DFT results

F-43m CuCl(110) on Fd-3m Si(110) was studied in r²SCAN+rVV10 with HSE06 band edges (remark: this method missed its lab check), where its valence offset (film less substrate) equals -0.53 eV and its conduction offset (film less substrate) equals 0.71 eV.
Within r²SCAN+rVV10, rhombohedral diyttrium carbide (0001)/hexagonal cobalt (0001) is found to have a work of separation of 3.31 J/m², a shortest distance across of 2.73 Å and a contact potential of -1.19 eV.
Within r²SCAN+rVV10, hexagonal chromium aluminum carbide (101̄0)/cubic sodium bromide (100) (remark: this method failed a lab check: work of separation) is found to have a work of separation of 0.29 J/m².
Within r2SCAN, Sn in place of In at the interface of TiN(001) on InP(001) (1.43×10¹⁴ per cm²) (remark: an idealized interface; this method failed its lab check on Si and Ge) is found to have an energy relative to the main interface site (in place of In, in the interior of InP) of 0.55 eV, an energy relative to the main interface site (in place of In, in the sixth atomic layer of InP) of 0.43 eV, an energy relative to the main interface site (in place of In, in the fourth atomic layer of InP) of 0.24 eV and an energy relative to the main interface site (in place of In, in the second atomic layer of InP) of 0.00 eV.
cubic HfPdSn (110)/tetragonal zirconia (100) was studied in r²SCAN+rVV10, where its work of separation equals 1.95 J/m², its shortest distance across equals 1.95 Å and its interface dipole equals 1.62 eV.
tetragonal Mn₂Au (110)/rhombohedral KDyS₂ (0001) was studied in r²SCAN+rVV10 (remark: this method failed a lab check: work of separation), where its work of separation equals 0.35 J/m².
fluorite-type nickel disilicide (111)/hexagonal copper(II) sulfide (0001) was studied in r²SCAN+rVV10, where its work of separation equals 1.79 J/m², its shortest distance across equals 2.29 Å and its contact potential equals -1.05 eV.
tetragonal zinc germanium phosphide (100) on a cubic aluminum phosphide (100) substrate, lattice match 2 was studied in r²SCAN+rVV10 (remark: not checked against measurements), where its valence offset (film less substrate) equals 0.69 eV and its conduction offset (film less substrate) equals 0.21 eV.
Within r²SCAN+rVV10, Fmmm Cs2P3(001) on 4H SiC(10-10) is found to have a work of separation of 0.51 J/m², a shortest distance across of 3.18 Å and an interface dipole of -3.19 eV.
Within r2SCAN, Ti₃SiC₂(0001)/4H-SiC(0001) contact with Pt replacing Ti at the interface (3.05×10¹⁴ cm⁻²) (remark: an idealized interface; this method failed its lab check on Si and Ge) is found to have a segregation energy (from the interior of Ti3SiC2) of 0.29 eV and a shift of the electron barrier (doped less clean) of -0.44 eV.
Within r²SCAN+rVV10, hexagonal calcium monophosphide (101̄0)/trigonal Ho₂O₂Se (011̄1) is found to have a work of separation of 1.20 J/m², a shortest distance across of 2.31 Å and an interface dipole of -0.55 eV.
Within r2SCAN, VIr3 on AlGaN2(000-1) is found to have an interface energy of 2.32 J/m².
the antiperovskite Ti₃InN (100)/cubic strontium oxide (100) interface was studied in r²SCAN+rVV10 with HSE06 band edges (remark: this method failed a lab check: a barrier's change between two metals on one substrate), where its electron barrier equals 0.30 eV and its hole barrier equals 4.48 eV.
F-43m GaAs(110) on P-4m2 InGaP2(100) [zincblende (110)] was studied in r²SCAN+rVV10, where its work of separation equals 1.82 J/m², its shortest distance across equals 2.35 Å and its interface dipole equals -0.18 eV.
monoclinic Pt₆Si₅ (001)/orthorhombic zinc orthostannate (101) [spinel (111)] was studied in r²SCAN+rVV10, where its shortest distance across equals 1.68 Å and its interface dipole equals 1.52 eV.
silicon (111) contacted by TiGa₃ was studied in r²SCAN with HSE06 band edges (remark: this method failed its lab check), where its electron barrier equals 0.61 eV and its hole barrier equals 0.51 eV.